## Mo4FeCoB4 (space group P4/m)
DFT-PBEsol results
density of states within about 0.4 eV of the Fermi energy: 0.644 states/eV per atom
electron spin polarization in an energy window around E_F: -11.88 %
largest local spin magnetic moment μ_spin: 1.823 Bohr magnetons

## hcp Ir (space group P63/mmc), Mn substituting for Ir, 6.25% Mn
DFT-PBE results
density of states within about 0.4 eV of the Fermi energy: 1.201 states/eV per atom
electron spin polarization in an energy window around E_F: 5.78 %
total spin moment m_s of the cell: 2.417 Bohr magnetons
largest local spin magnetic moment μ_spin: 2.909 Bohr magnetons

## ruthenia (space group P42/mnm), Bi(Ru) center, 25% Bi
DFT (r2SCAN) results
density of states within about 0.4 eV of the Fermi energy: 0.610 states/eV per atom

## CuAl3 (space group C2/m)
SCAN results
density of states within about 0.4 eV of the Fermi energy: 0.344 states/eV per atom

## Co2Al5 (space group C2/m), Fe(Co) center, 25% Fe
DFT-PBE results
density of states within about 0.4 eV of the Fermi energy: 0.445 states/eV per atom

## HfZrTa2O8 (space group Pm), neutral O vacancy (next to 1 Hf, 1 Ta and 2 Zr), 24-atom cell
DFT (r2SCAN) results
density of states within about 0.4 eV of the Fermi energy: 0.324 states/eV per atom

## ScCo3B2 (space group P6/mmm), C(B) center, 8.33% C
DFT-PBE results
density of states within about 0.4 eV of the Fermi energy: 0.551 states/eV per atom

## WTi4C5 (space group R-3m)
DFT (LDA) results
density of states within about 0.4 eV of the Fermi energy: 0.264 states/eV per atom